First-principles data

Q: What does HSE give for IrAlLi2O4 in P2/m, #10 (+1% biaxial strain parallel to (100))?
A: The theoretical band gap is 3.37 eV.

Q: What does WC give for La2Ni2Al in Immm?
A: The density of states within about 0.2 eV of the Fermi level is 0.794 states/eV per atom.

Task: estimate the HSE result for GaAsO4 in C222_1, #20 (keeping the GaPO4 lattice).
Answer: theoretical band gap 5.51 eV

Task: estimate the GGA-PBEsol result for PtZr2Ti in Ama2, #40 (remark: without LO-TO splitting).
Answer: top optical phonon 271 cm-1

Task: estimate the WC result for In2CuAsSe2 in I-4m2, #119 (+3% biaxial strain parallel to (001)).
Answer: volume 26.5 Å³/atom

Task: estimate the r²SCAN result for Ni2TiMg in Fm-3m, #225.
Answer: energy of formation -0.27 eV/atom

Task: estimate the r²SCAN result for Zn3Mg2STe4 in R3m, #160.
Answer: theoretical band gap 1.76 eV

Q: What does HSE give for NiRuV in P-6m2, #187?
A: The bulk modulus is 266 GPa.

Task: estimate the vdW-DF result for NaAlO2 in I-42d.
Answer: volume 12.9 Å³/atom

Q: What does PET-OMAD-S+D3(BJ) (machine-learned potential) give for In6P2As3Sb in Pmm2?
A: The energy of formation is -0.10 eV/atom.

Q: What does r2SCAN+rVV10 give for Sr2CuO2F2 in I4/mmm?
A: The energy of formation is -2.92 eV/atom.

Q: What does r²SCAN give for MnPtCaSi2 in I-4m2, #119?
A: The lowest optical phonon at the zone centre (negative if imaginary) is 118.8 cm⁻¹.

Task: estimate the GGA-PBEsol result for NbSiAs in P4/nmm, #129 (biaxially strained by -3% in the (110) plane, cell otherwise fixed).
Answer: density of states within about 0.2 eV of the Fermi level 0.182 states/eV per atom, Drude plasma energy (mean over directions) 2.526 eV, resistivity times mean free path, ρλ (mean over directions) 37.57 10⁻¹⁶ Ω m², energy relative to the unstrained cell 42.85 meV/atom and mean in-plane stress, positive in tension -15.65 GPa

Task: estimate the GGA-PBEsol result for Cd2ZnSe3 in I2_12_12_1, #24.
Answer: energy of mixing from ZnSe and CdSe in the P6222 structure 10.44 meV/atom

Q: What does LDA (VWN) give for Cu5Ge in C2/m?
A: The density of states within about 0.2 eV of the Fermi level is 0.310 states/eV per atom.

Task: estimate the M06-SX result for alpha-CdSO4 (P = 2 GPa).
Answer: theoretical smallest direct gap 6.344 eV

Task: estimate the r²SCAN result for NiCr2In3O6 in C2/m, #12 (remark: not the ground state).
Answer: energy of formation -1.59 eV/atom

Task: estimate the PET-MAD-S 1.6 (machine-learned potential) result for Al7P5Sb2 in R3m.
Answer: shear modulus (Hill average) 37.59 GPa, Young's modulus (Hill average) 95.48 GPa, elastic constant C11 121.0 GPa, elastic constant C12 43.36 GPa, elastic constant C13 37.61 GPa and elastic constant C33 144.5 GPa

Q: What does mBEEF give for HfRuIrTl in F-43m?
A: The volume is 16.6 Å³/atom.

Task: estimate the HSE12 result for C11b AlCr2 in I4/mmm, #139 (under uniaxial strain of +2% in the [100] direction, other dimensions fixed) (remark: without LO-TO splitting).
Answer: top optical phonon 444 cm-1

Q: What does GGA-PBEsol give for Zn3Hg2MgS6 in P3m1, #156?
A: The lowest optical phonon at the zone centre (negative if imaginary) is 21.10 cm⁻¹.

Task: estimate the GGA-PBEsol result for Al2Ga2N3As in P3m1.
Answer: energy of formation -0.52 eV/atom

Task: estimate the OFR2 result for TiGe in P4/mmm.
Answer: energy of formation 0.05 eV/atom

Q: What does r²SCAN give for Ag4PdNi in Pmmm, #47 (keeping the PtPdAg4 lattice)?
A: The mean distance to the nearest neighbour is 2.779 Å and the mean distance from the Ni site to its 12 nearest neighbours is 2.825 Å.

Q: What does MACE-MPA-0 (machine-learned potential) give for AlAu2In in P4/mmm, #123 (remark: doubtful: it relaxed to a cell whose proportions differ from the given one's by over 8%)?
A: The elastic constant C11 is 92.74 GPa, the elastic constant C12 is 80.55 GPa, the elastic constant C13 is 83.45 GPa, the elastic constant C33 is 98.49 GPa and the elastic constant C44 is 0.05 GPa.

Q: What does GGA-PBEsol give for Ga2PdRu in Fm-3m, #225?
A: The lowest optical phonon at the zone centre (negative if imaginary) is 162.1 cm⁻¹, the electron-phonon coupling constant λ is 0.330 and the electrons' mean free path at 300 K is 11.06 nm.

Q: What does HSE give for CuPd2Ti in I4/mmm, #139?
A: The lowest optical phonon at the zone centre (negative if imaginary) is 133.6 cm⁻¹.

Task: estimate the PET-OMat-S (machine-learned potential) result for Cu4Ti3 in I4/mmm, #139.
Answer: lowest optical phonon at the zone centre (negative if imaginary) 111.4 cm⁻¹

Task: estimate the GGA-PBEsol result for Ga2ZnSc3 in P4/mmm, #123.
Answer: density of states within about 0.2 eV of the Fermi level 0.570 states/eV per atom, shear modulus (Hill average) 46.31 GPa, Young's modulus (Hill average) 117.6 GPa, elastic constant C11 114.2 GPa, elastic constant C12 67.67 GPa and elastic constant C13 73.37 GPa

Task: estimate the evGW@r2SCAN result for GaAsSiS in P3m1, #156.
Answer: theoretical smallest direct gap 2.593 eV

Task: estimate the r²SCAN result for CdLiCsF6 in P312, #149.
Answer: lowest optical phonon at the zone centre (negative if imaginary) 52.19 cm⁻¹

Q: What does PET-OMAD-S (machine-learned potential) give for CuLuS2 in P-42_1m, #113?
A: The energy of formation is -1.25 eV/atom.